Calculated properties

When Mg4SeTe3 [R3m] (on the lattice of Mg4STe3) is calculated with DFT-PBEsol, the min. optical phonon freq. at Γ (imag. as negative) is 25.97 cm^-1, the orientationally averaged electronic relative permittivity εr,∞ is 5.478, the orientationally averaged refractive index in the long-wavelength limit is 2.341 and the double refraction (ne − no) is 0.001.
We ran DFT-PBEsol on Rb2Ag2ThO4 [C2/m] (in the Rb2Na2ThO4 lattice) and found that its min. optical phonon freq. at Γ (imag. as negative) is 46.38 cm^-1, its orientationally averaged electronic relative permittivity εr,∞ is 4.470 and its orientationally averaged refractive index in the long-wavelength limit is 2.114.
When Zr2Ag3 [I4/mmm] is calculated with DFT-PBEsol, the min. optical phonon freq. at Γ (imag. as negative) is 87.75 cm^-1.
When MgPd2Cu [Fm-3m] is calculated with EAM (force field), the min. optical phonon freq. at Γ (imag. as negative) is 131.4 cm^-1.
When Pb3FeNb2O9 [P-3m1] is calculated with MACE-MPA-0 (machine-learned potential), the min. optical phonon freq. at Γ (imag. as negative) is -119.5 cm^-1.
We ran PET-OMat-S (machine-learned potential) on Hf6Ag5Au [Cmm2] and found that its min. optical phonon freq. at Γ (imag. as negative) is 51.97 cm^-1.
When NaAlSbH [P63mc] is calculated with DFT-PBEsol, the min. optical phonon freq. at Γ (imag. as negative) is 42.47 cm^-1, the orientationally averaged electronic relative permittivity εr,∞ is 7.941, the orientationally averaged refractive index in the long-wavelength limit is 2.818 and the double refraction (ne − no) is -0.703.
We ran DFT-PBEsol on CdHg5Se2Te4 [Cm] (under 3 GPa) and found that its min. optical phonon freq. at Γ (imag. as negative) is 11.23 cm^-1.
When MgTiAuZn [F-43m] is calculated with DFT-HSE06, the min. optical phonon freq. at Γ (imag. as negative) is 101.0 cm^-1.
We ran DFT-PBEsol on AgIn2 [Fm-3m] and found that its min. optical phonon freq. at Γ (imag. as negative) is 106.8 cm^-1, its electron-phonon coupling constant λ is 0.446 and its electronic mean free path ℓ at 300 K is 13.76 nm.
When B6C [R-3m] is calculated with DFT-HSE06, the min. optical phonon freq. at Γ (imag. as negative) is 434.5 cm^-1.
When Pt2AgAu [P2/m] (under biaxial strain of +2% in the (001) plane, other dimensions fixed) is calculated with SOGGA, the min. optical phonon freq. at Γ (imag. as negative) is 72.73 cm^-1.
When PbGeSi2O8 [Immm] is calculated with PET-OMat-S (machine-learned potential), the min. optical phonon freq. at Γ (imag. as negative) is -28.94 cm^-1.
We ran PET-OMat-S (machine-learned potential) on Ag3Sb [Pmmn] (under biaxial strain of +2.25% in the (010) plane) and found that its min. optical phonon freq. at Γ (imag. as negative) is 23.73 cm^-1.
We ran DFT-PBEsol on LiSn2I5 [C2] (uniaxial strain ε = +2% along [100]) and found that its min. optical phonon freq. at Γ (imag. as negative) is 26.31 cm^-1, its orientationally averaged electronic relative permittivity εr,∞ is 8.169 and its orientationally averaged refractive index in the long-wavelength limit is 2.858.
When WCu5 [R32] is calculated with MACE-MPA-0 (machine-learned potential), the min. optical phonon freq. at Γ (imag. as negative) is 95.57 cm^-1.